Simulation summary

Q: What does LAK + Landauer transport give for the Sn-doped Σ3 (112)[1-10] symmetric tilt grain boundary of fcc Rh (replacing Rh, 1.41 solute atoms per nm²) (remark: the same calculation in r2SCAN missed its lab check on pure metals' clean boundaries; may not be converged)?
A: The increase in resistance-area product over the clean boundary is 0.043 fΩ m², the areal resistance is 0.390 fΩ m², the mean reflection coefficient for electrons is 47.7 % and the Landauer conductance per unit area is 1.221 ×10¹⁵ S/m².

Q: What does PBEsol + spin-orbit coupling + Landauer transport give for the Ti-decorated Σ5 (310)[001] symmetric tilt grain boundary in bcc W (replacing W, 3.15 solute atoms per nm²) (remark: the same calculation in r2SCAN missed its lab check on pure metals' clean boundaries; the solute hardly binds there; the solute's site lies off the boundary plane; may not be converged)?
A: The increase in resistance-area product over the clean boundary is 0.21 fΩ m², the areal resistance is 1.45 fΩ m², the mean reflection coefficient for electrons is 53.9 % and the Landauer conductance per unit area is 0.3723 ×10¹⁵ S/m².

Task: estimate the PBEsol + Landauer transport result for Zn at the (11-24)[1-100] symmetric tilt grain boundary in hcp Ru (replacing Ru, 3.1 solute atoms per nm²) (remark: the same calculation in r2SCAN missed its lab check on pure metals' clean boundaries; may not be converged).
Answer: increase in resistance-area product over the clean boundary -0.059 fΩ m², areal resistance 0.682 fΩ m², mean reflection coefficient for electrons 54.4 % and Landauer conductance per unit area 0.7980 ×10¹⁵ S/m²

Task: estimate the PBEsol + Landauer transport result for Ti-for-Ni substitution at the (111) twin boundary of MnP-structure NiSi (areal solute density 2.63 atoms/nm²) (remark: the same calculation in r2SCAN missed its lab check on pure metals' clean boundaries; may not be converged).
Answer: increase in resistance-area product over the clean boundary 0.86 fΩ m², areal resistance 2.33 fΩ m², mean reflection coefficient for electrons 59.1 % and Landauer conductance per unit area 0.2540 ×10¹⁵ S/m²

Task: estimate the r²SCAN + Landauer transport result for molybdenum at the (001) twist boundary (Σ5) of fcc iridium (replacing Ir, 2.71 solute atoms per nm²) (remark: this method missed its lab check on pure metals' clean boundaries; may not be converged).
Answer: increase in resistance-area product over the clean boundary 0.122 fΩ m², areal resistance 0.726 fΩ m², mean reflection coefficient for electrons 59.5 % and Landauer conductance per unit area 0.8201 ×10¹⁵ S/m²

Q: What does LAK + Landauer transport give for W in the Σ19 (331)[1-10] symmetrical tilt grain boundary of fcc Cu (replacing Cu, 3.59 solute atoms per nm²) (remark: the same calculation in r2SCAN missed its lab check on pure metals' clean boundaries; may not be converged)?
A: The increase in resistance-area product over the clean boundary is 0.465 fΩ m², the areal resistance is 0.728 fΩ m², the mean reflection coefficient for electrons is 45.7 % and the Landauer conductance per unit area is 0.6280 ×10¹⁵ S/m².

Q: What does LAK + Landauer transport give for Ni at the Σ3 (111)[1-10] symmetric tilt grain boundary (coherent twin) in fcc Al (substituting for Al, 7.24 solute atoms per nm²) (remark: the same calculation in r2SCAN missed its lab check on pure metals' clean boundaries; the solute hardly binds there; the solute's site lies off the boundary plane; may not be converged)?
A: The increase in resistance-area product over the clean boundary is 0.344 fΩ m², the areal resistance is 0.479 fΩ m², the mean reflection coefficient for electrons is 39.6 % and the Landauer conductance per unit area is 0.8268 ×10¹⁵ S/m².

Task: estimate the r²SCAN + Landauer transport result for Ag substituting for Al at the (211) twin boundary in θ-CuAl2 (1.36 solute atoms per nm²) (remark: this method missed its lab check on pure metals' clean boundaries; may include another fault beside the boundary; may not be converged).
Answer: increase in resistance-area product over the clean boundary 0.119 fΩ m², areal resistance 1.03 fΩ m², mean reflection coefficient for electrons 49.6 % and Landauer conductance per unit area 0.4798 ×10¹⁵ S/m²

Task: estimate the LAK + Landauer transport result for the Sn-doped Σ11(332)[1-10] symmetric tilt grain boundary in bcc Mo (replacing Mo, 4.3 solute atoms per nm²) (remark: the same calculation in r2SCAN missed its lab check on pure metals' clean boundaries; may not be converged).
Answer: increase in resistance-area product over the clean boundary 0.086 fΩ m², areal resistance 1.04 fΩ m², mean reflection coefficient for electrons 54.7 % and Landauer conductance per unit area 0.5242 ×10¹⁵ S/m²

Task: estimate the LDA + Landauer transport result for Mn substituting for Co at the Σ9 (221)[1-10] symmetric tilt grain boundary in fluorite CoSi2 (2.36 solute atoms per nm²) (remark: the same calculation in r2SCAN missed its lab check on pure metals' clean boundaries; a lower, rearranged form isn't counted; what a magnetic solute adds depends strongly on the functional; the functionals differ on the solute's moment; may not be converged).
Answer: increase in resistance-area product over the clean boundary -0.34 fΩ m², areal resistance 1.54 fΩ m², mean reflection coefficient for electrons 55.9 % and Landauer conductance per unit area 0.3634 ×10¹⁵ S/m²

Task: estimate the LAK + Landauer transport result for a symmetric Σ7 (321)[-111] tilt grain boundary in RuAl (CsCl structure) decorated with Ni on Ru sites (areal solute density 1.0 atoms/nm²) (remark: the same calculation in r2SCAN missed its lab check on pure metals' clean boundaries; may not be converged).
Answer: increase in resistance-area product over the clean boundary -0.21 fΩ m², areal resistance 0.974 fΩ m², mean reflection coefficient for electrons 57.1 % and Landauer conductance per unit area 0.5855 ×10¹⁵ S/m²

Q: What does PBEsol + Landauer transport give for Ni-site W in the Σ5 (210)/[001] symmetric tilt GB of NiAl with the CsCl structure (areal solute density 5.45 atoms/nm²) (remark: the same calculation in r2SCAN missed its lab check on pure metals' clean boundaries; the solute changed the boundary's structure; may not be converged)?
A: The increase in resistance-area product over the clean boundary is 0.842 fΩ m², the areal resistance is 1.62 fΩ m², the mean reflection coefficient for electrons is 62.4 % and the Landauer conductance per unit area is 0.3842 ×10¹⁵ S/m².